At the BSE on r²SCAN level, tin(IV) fluoride (space group I4/mmm) (element: F, site: F2) shows a redshift of the first fluorine K-edge peak from the conduction band onset by the Bethe-Salpeter equation of 2.6 eV and a fluorine K-edge XANES linear dichroic signal of 5.39 Mb.

At the BSE on r²SCAN level, LiTl4F5 (space group P-1) (element: F) shows a redshift of the first fluorine K-edge peak from the conduction band onset by the Bethe-Salpeter equation of 0.5 eV and a fluorine K-edge XANES linear dichroic signal of 1.43 Mb.